DFT results

BaBiTe2F [P4/nmm] | r2SCAN+rVV10 | me* 0.21 m_0
orthorhombic SrLaAgTe3 [#62] | r2SCAN+rVV10 | me* 0.74 m_0
triclinic TlMnSn2Cl8 [#2] | r2SCAN+U+rVV10 | me* 1.70 m_0
trigonal CsCeMo2O8 [#164] | r2SCAN+U | me* 2.20 m_0
C28H22N4O2 [P-1] | r2SCAN+rVV10 | me* 7.00 m_0
rhombohedral Ba2CaV2O8 [#166] | r2SCAN | me* 2.40 m_0
C30H14F10 [P-1] | r2SCAN+rVV10 | me* 0.65 m_0
Nd2AlO3N [I4mm] | r2SCAN | me* 0.35 m_0
triclinic C4H32N2O20P4Zn [#2] | r2SCAN+rVV10 | me* 0.73 m_0
Cu2As4S3Cl2 [P21/m] | r2SCAN+rVV10 | me* 1.40 m_0
orthorhombic CsSrGaSe3 [#63] | r2SCAN+rVV10 | me* 0.35 m_0
orthorhombic Ba2Sr2Y2Cu6O13 [#42] | r2SCAN | me* 1.50 m_0
monoclinic TlCuAsO4 [#15] | r2SCAN | me* 7.50 m_0
monoclinic TlIr(PO4)2 [#12] | r2SCAN | me* 4.00 m_0
BaP3 [C2/m] | r2SCAN | me* 0.27 m_0
triclinic C6H6NO8PrS [#2] | r2SCAN+rVV10 | me* 6.70 m_0